## Si₂H₆ on amorphous Si₃N₄ (4.3 NH₂ and 4.3 NH per nm²), intact molecule, surface coverage 0.86 nm^-2
rev-vdW-DF2//r2SCAN+rVV10 results
remark: not checked against measurements; one small patch, and a learned potential made the glass; the surface is metastable, as it has a lower form
E_ads (negative for stable adsorption): -0.46 eV

## ZnF2(110), ligand transfer F* + AlCl(CH3)2 → Cl* + AlF(CH3)2, which hands Cl to a top Zn atom (originally bonded to 5 F), 1.65 nm² cell
ωB97M-V//r2SCAN+rVV10 results
remark: not checked against measurements
E_ads before reaction (negative = bound): -2.10 eV
energy change from the separated reactants to the products as adsorbed, desorption not included: -1.79 eV
net reaction energy including product desorption, relative to the separated reactants, for the lowest-energy surface form found: -0.50 eV